Calculated properties

Formula & Symmetry & System & Theory & Remark & Lanthanum-139 principal hyperfine constant closest to zero [MHz] & Lanthanum-139 principal hyperfine constant A$_{2}$ (second largest in magnitude) [MHz] & Largest-magnitude principal value of the ¹³⁹La hyperfine tensor [MHz] \\
\hline
hexagonal La2O3 & P-3m1 & Mn on La's site, charge -1, spin 5/2, about C3v symmetry, nucleus: La with 7 O at 2.35 to 2.81 Å, 5.52 Å from the atom with the most spin & DFT-HSE06 & hardly checked against measurements for such a metal; the isotropic part lacks core polarization & 0.38 & 0.38 & 0.91 \\